r²SCAN ΔSCF on r²SCAN+rVV10 geometries gives a C atom (bonded to 2 H and O, and to O of the surface) of intact adsorbed HCHO on hydroxyl-covered monoclinic HfO2(-111) with OH densities of 2.3 nm⁻² (terminal) and 2.3 nm⁻² (bridging) (coverage = 0.76/nm2) (remark: not checked against measurements; a bond of the surface opens) a core-level C 1s binding-energy shift (relative to C bonded to 2 H and O in gaseous HCHO) of -2.20 eV, an initial-state part of the C 1s shift (relative to C bonded to 2 H and O in gaseous HCHO) of 0.09 eV and a final-state (screening) part of the C 1s shift (relative to C bonded to 2 H and O in gaseous HCHO) of -2.29 eV. HSE06 ΔSCF on r²SCAN+rVV10 geometries predicts that a C atom (in a molecule with no bond to the surface; bonded to 2 H and 2 C; one of 2 alike) of intact adsorbed BuPO3H2 on a-SiO2 with CH3 bonded to surface Si at 4.1 groups/nm² (coverage = 0.69/nm2) (remark: not checked against measurements; one small patch, and a learned potential made the glass) has a core-level C 1s binding-energy shift (relative to C bonded to 2 H and 2 C in gaseous BuPO3H2, a mean over 2 such atoms) of -0.93 eV.